HISS run on regular Si-Si bond with added F near the interface of SiO₂ on Si₀.₇₅Ge₀.₂₅(001) strained to Si, within Si₀.₇₅Ge₀.₂₅, 1.6 Å from interface no. 1 (remark: one site in one model; not checked against measurements) finished: ΔE_rxn for passivation at E_F = (E_C + E_V)/2 of Si₀.₇₅Ge₀.₂₅ (molecular F₂ reservoir, negative = exothermic) = -3.25 eV, energy of passivation by HF with release of 1/2 H₂ (exothermic if negative), Fermi level at mid-gap of Si₀.₇₅Ge₀.₂₅ = -0.21 eV
r²SCAN run on O-deficient site (V_O) with added F close to the a-ZrO₂/a-SiO₂ interface, 0.3 Å from interface 1 on the amorphous ZrO₂ side (remark: one site in one model; a lower structure may be missing; not checked against measurements) finished: reaction energy of passivation with F₂ as the atomic reservoir, E_F at midgap of amorphous ZrO₂ (negative if exothermic) = -4.96 eV, defect passivation energy using HF precursor, 1/2 H₂ released, mid-gap Fermi level of amorphous ZrO₂ (negative = energy released) = -2.14 eV
r²SCAN run on (V_N + 2F) defect near the interface of Al₂SiO₅ with the GaN(0001) substrate, 1.5 Å from the Al₂SiO₅/Ga-face GaN(0001) interface (interface 1), on the GaN side (remark: one site in one model; the defect moves or rebonds away from this site; includes a wider rearrangement of the stack; not checked against measurements) finished: ΔE_rxn for passivation at E_F = (E_C + E_V)/2 of GaN (molecular F₂ reservoir, negative = exothermic) = -6.27 eV, passivation reaction energy (negative if exothermic) from 2 HF, releasing H2 (Fermi level at mid-gap of GaN) = -0.63 eV
r²SCAN run on missing O atom with 2 F atoms added, near the boundary of monoclinic HfO₂(001) on amorphous SiO₂, defect depth 0.5 Å from interface 2, host m-HfO₂ (remark: one site in one model; includes a wider rearrangement of the stack; not checked against measurements) finished: passivation reaction energy (negative if exothermic) exchanging atoms with F2 molecules (Fermi level at mid-gap of monoclinic HfO2) = -10.76 eV, passivation reaction energy (negative if exothermic) from 2 HF, releasing H2 (Fermi level at mid-gap of monoclinic HfO2) = -5.12 eV
r²SCAN run on SiO₂/Si₀.₅Ge₀.₅(001) strained to Si, Si dangling bond (backed by two Si and one Ge, a centre of the Pb family) with added F near the interface, within Si₀.₅Ge₀.₅, 0.9 Å from interface no. 1 (remark: one site in one model; the site was built around H, so may be tight; a lower structure may be missing; not checked against measurements) finished: ΔE_rxn for passivation at E_F = (E_C + E_V)/2 of Si₀.₅Ge₀.₅ (molecular F₂ reservoir, negative = exothermic) = -4.78 eV, energy of passivation by HF with release of 1/2 H₂ (exothermic if negative), Fermi level at mid-gap of Si₀.₅Ge₀.₅ = -1.97 eV